DFT results

gas-phase dissociative ionization e⁻ + Ti(iPr)Cl3 → TiCl3⁺ + iPr + 2 e⁻ by B2GP-PLYP-D3(BJ)//ωB97X-D3(BJ) (remark: not checked against measurements) -> 0 K thermochemical limit for the reaction 10.94 eV
gas-phase reaction HfH4 + NH3 → HfH3(NH2) + H2 by PBE0-D3(BJ) -> size of the imaginary frequency along the reaction coordinate at the transition state 1242 cm^-1, R$_{TS}$(N-H) for bond breaking 1.300 Å, R$_{TS}$(Hf-H) for bond breaking 1.983 Å, forming H-H bond length in the transition state 1.076 Å, d(Hf-N) of the forming bond in the transition state 2.159 Å